Calculated properties

formula	symmetry	case	theory	result	experimental value
LaYAl2	Fm-3m	neutral Y vacancy, 32-atom cell	GGA-PBEsol	electronic density of states near the Fermi level (within about 0.4 eV) 0.541 states/eV per atom	-
trigonal Hg3Zn3S2Se4	P3m1	-	HISS+SOC	calculated widest band gap in the vicinity of the Fermi level 0.866 eV; calculated electronic gap between occupied and empty levels 0.866 eV	-
trigonal Ba3Sr3AgZn2	P31m	-	MS1	electronic density of states near the Fermi level (within about 0.4 eV) 1.230 states/eV per atom	-
InP	P42/mnm	(100) surface, 14.3 Å film	HSE	calculated energy gap 1.76 eV	bulk InP (F-43m): band gap 1.35 eV (300 K)
K2PdZn2Cl8	C2/m	-	GGA-PBEsol	enthalpy of formation -1.27 eV/atom	-
Au5Zn2Al2	C2/m	(001) surface, 20.7 Å film	HSE	calculated energy gap 0.00 eV	-
monoclinic Na2TiO3 (001)	C2/c	10.0 Å thick	r²SCAN	conduction band minimum below the vacuum level 1.47 eV	-
tetragonal AuCuIn2Te4	I-42m	Zn substituting for In, 1 out of 8	HSE	calculated widest band gap in the vicinity of the Fermi level 0.507 eV; calculated electronic gap between occupied and empty levels 0.000 eV	-
rhombohedral Pb2CGe (11-20)	R3m	4.0 Å thick	GGA-PBEsol	calculated smallest direct gap 0.494 eV	-
tetragonal BaPdSi3 (100)	I4mm	8.7 Å thick	r²SCAN	average nearest-neighbor distance ⟨dNN⟩ 2.611 Å; z_max − z_min of the slab's atomic positions 6.977 Å; smallest interatomic separation 2.363 Å	-
rhombohedral Ti3Mo2 (0001)	R-3m	9.1 Å thick	HSE12s	electronic density of states near the Fermi level (within about 0.2 eV) 1.080 states/eV per atom	-
C15 TiCr2	-	Be substituting for Cr, 1 out of 16	r²SCAN+rVV10	substitutional energy 0.47 eV	-